Simulation summary

- CoCu (P3m1), under biaxial strain of +0.75% in the (0001) plane: optB88-vdW electronic density of states near the Fermi level (within about 0.2 eV) 0.744 states/eV per atom, spin polarization P close to the Fermi level -54.43 %, maximum site-projected spin moment 1.571 μB, strain-induced change in total energy 0.923 meV/atom, average in-plane stress (tensile positive) 2.516 GPa
- Sb2AlAs3 (I-4m2): PET-OMat-S (machine-learned potential) ΔE_f 0.10 eV per atom
- B6N5As (R32): rVV10 conduction-band effective mass 0.70 m_0
- LiBiSe3 (R-3c): r²SCAN electronic density of states near the Fermi level (within about 0.2 eV) 0.574 states/eV per atom